CsTe₃Se in P1̄; r2SCAN+rVV10; mean Bader charge on cesium atoms: 0.79 e; mean Bader charge on tellurium atoms: -0.09 e; mean Bader charge on selenium atoms: -0.52 e
Cs-Pb compound CsPb in I4₁/acd; DFT-r2SCAN; mean Bader charge on cesium atoms: 0.67 e; mean Bader charge on lead atoms: -0.67 e
Na2SnCl6 in P21/c; r2SCAN+rVV10; mean Bader charge on sodium atoms: 0.90 e; mean Bader charge on tin atoms: 2.14 e; mean Bader charge on chlorine atoms: -0.65 e
Ca₂Ir₄GaP₃ (calcium iridium gallium phosphide) in P4̄m2; DFT-r2SCAN; mean Bader charge on calcium atoms: 1.41 e; mean Bader charge on iridium atoms: -0.73 e; mean Bader charge on gallium atoms: 0.65 e; mean Bader charge on phosphorus atoms: -0.19 e
Y-Au-Zn compound YAuZn in P6̄2m; DFT-r2SCAN; mean Bader charge on yttrium atoms: 1.75 e; mean Bader charge on gold atoms: -1.66 e; mean Bader charge on zinc atoms: -0.09 e
BaPt₂Sb₂ (barium platinum antimonide) in P4/nmm; DFT-r2SCAN; mean Bader charge on barium atoms: 1.31 e; mean Bader charge on platinum atoms: -0.97 e; mean Bader charge on antimony atoms: 0.32 e
Ta₁₂Sn₃Sb (tantalum tin antimonide) in Pmmm; DFT-r2SCAN; mean Bader charge on tantalum atoms: 0.31 e; mean Bader charge on tin atoms: -0.87 e; mean Bader charge on antimony atoms: -1.10 e
MnWO4 in I-4m2; r2SCAN+U; mean Bader charge on manganese atoms: 1.58 e; mean Bader charge on tungsten atoms: 3.27 e; mean Bader charge on oxygen atoms: -1.21 e
Ba-Au compound Ba₅Au₃ in P6₃/mcm; DFT-r2SCAN; mean Bader charge on barium atoms: 0.99 e; mean Bader charge on gold atoms: -1.65 e
Rb₂FeBr₄ (rubidium iron bromide) in P1̄; r2SCAN+U+rVV10; mean Bader charge on rubidium atoms: 0.86 e; mean Bader charge on iron atoms: 1.17 e; mean Bader charge on bromine atoms: -0.72 e
La6Cu2Sn7 in C2/m; DFT-r2SCAN; mean Bader charge on lanthanum atoms: 1.35 e; mean Bader charge on copper atoms: -0.44 e; mean Bader charge on tin atoms: -1.03 e
C₇H₁₈Br₂N₄OPdS in P1̄; r2SCAN+rVV10; mean Bader charge on bromine atoms: -0.58 e
Sm-Pt-Sn compound SmPtSn in P6̄2m; DFT-r2SCAN; mean Bader charge on samarium atoms: 1.59 e; mean Bader charge on platinum atoms: -1.64 e; mean Bader charge on tin atoms: 0.05 e
TiCoNi2 in I4/mmm; DFT-r2SCAN; mean Bader charge on titanium atoms: 1.41 e; mean Bader charge on cobalt atoms: -0.32 e; mean Bader charge on nickel atoms: -0.54 e
Y5Ni2Au in I4/mcm; DFT-r2SCAN; mean Bader charge on yttrium atoms: 1.34 e; mean Bader charge on nickel atoms: -2.03 e; mean Bader charge on gold atoms: -2.61 e
Nb-Cr-Al compound Nb₃Cr₈Al in R3m; DFT-r2SCAN; mean Bader charge on niobium atoms: 0.76 e; mean Bader charge on chromium atoms: -0.40 e; mean Bader charge on aluminum atoms: 0.91 e
TlCoMnSe₃ (thallium cobalt manganese selenide) in P2₁/m; DFT-r2SCAN; mean Bader charge on thallium atoms: 0.61 e; mean Bader charge on cobalt atoms: 0.72 e; mean Bader charge on manganese atoms: 1.16 e; mean Bader charge on selenium atoms: -0.83 e
Cs₃Li₂F₆ (cesium lithium fluoride) in I4/mmm; DFT-r2SCAN; mean Bader charge on cesium atoms: 0.91 e; mean Bader charge on lithium atoms: 0.92 e; mean Bader charge on fluorine atoms: -0.76 e
Rh₃H₈ (rhodium hydride) in Pm3̄m; DFT-r2SCAN; mean Bader charge on rhodium atoms: 0.33 e; mean Bader charge on hydrogen atoms: -0.12 e
BaLa₃Se₄ (barium lanthanum selenide) in P6₃/mmc; r2SCAN+rVV10; mean Bader charge on barium atoms: 1.29 e; mean Bader charge on lanthanum atoms: 1.57 e; mean Bader charge on selenium atoms: -1.50 e
TlFePaO₅ (thallium iron protactinium oxide) in P1̄; r2SCAN+U; mean Bader charge on thallium atoms: 1.15 e; mean Bader charge on iron atoms: 1.85 e; mean Bader charge on protactinium atoms: 2.99 e; mean Bader charge on oxygen atoms: -1.20 e
Ag-Zn-Sn compound Ag₅Zn₂Sn in Immm; DFT-r2SCAN; mean Bader charge on silver atoms: -0.11 e; mean Bader charge on zinc atoms: 0.25 e; mean Bader charge on tin atoms: 0.06 e
AgSiP in R3m; DFT-r2SCAN; mean Bader charge on silver atoms: 0.00 e; mean Bader charge on silicon atoms: 1.52 e; mean Bader charge on phosphorus atoms: -1.52 e
Ni2InSn in Pmmn; DFT-r2SCAN; mean Bader charge on nickel atoms: -0.44 e; mean Bader charge on indium atoms: 0.44 e; mean Bader charge on tin atoms: 0.43 e